Calculated properties

Compound & Space group & Case & Theory & Result & experiment \\
\hline
wurtzite ZnTe & P63mc & temperature: 300 & r²SCAN+rVV10 & κ$_L$ along c at 300 K (r2SCAN-BTE) 17.34 W/m-K & ZnTe (cubic, F-43m): thermal conductivity 0.18 W/(cm K) (300 K) \\
CuLaBaS$_3$ & Pnma & temperature: 300 & r²SCAN & κ$_L$ along c at 300 K (r2SCAN-BTE) 1.70 W/m-K & - \\
Cu$_2$SrGeSe$_4$ & Ama2 & - & r²SCAN & κ$_L$ along c at 300 K (r2SCAN-BTE) 1.49 W/m-K & - \\
BeCdSe$_2$ & I$\bar{4}$2d & temperature: 300 & r²SCAN+rVV10 & κ$_L$ along c at 300 K (r2SCAN-BTE) 6.35 W/m-K & - \\
ZnInGaO4 & P21/m & temperature: 300 & r²SCAN & κ$_L$ along c at 300 K (r2SCAN-BTE) 7.75 W/m-K; increase in κ$_L$ from natural abundance to isotopically pure at 300 K in r2SCAN 0.83 % & - \\
kesterite Cu2ZnGeS4 & I-4 & temperature: 300 & r²SCAN & κ$_L$ along c at 300 K (r2SCAN-BTE) 8.23 W/m-K & - \\
GaCdSbTe & R3m & temperature: 300 & r²SCAN+rVV10 & κ$_L$ along c at 300 K (r2SCAN-BTE) 6.08 W/m-K & - \\
LaLiCl$_4$ & I4$_1$/a & temperature: 300 & r²SCAN+rVV10 & κ$_L$ along c at 300 K (r2SCAN-BTE) 1.72 W/m-K & - \\
CdZn4Se5 & I-4 & temperature: 300 & r²SCAN+rVV10 & κ$_L$ along c at 300 K (r2SCAN-BTE) 7.95 W/m-K & - \\
Zn$_3$CdS$_4$ & I$\bar{4}$2m & temperature: 300 & r²SCAN & κ$_L$ along c at 300 K (r2SCAN-BTE) 13.20 W/m-K; increase in κ$_L$ from natural abundance to isotopically pure at 300 K in r2SCAN 5.1 % & - \\
Pb3SnTe4 & R-3m & temperature: 300 & r²SCAN+rVV10 & κ$_L$ along c at 300 K (r2SCAN-BTE) 1.04 W/m-K & - \\
SnGa$_4$Sb$_2$Se & I$\bar{4}$2m & temperature: 300, grain: 1 & r²SCAN+rVV10 & κ$_L$ along c at 300 K (r2SCAN-BTE) 9.66 W/m-K & - \\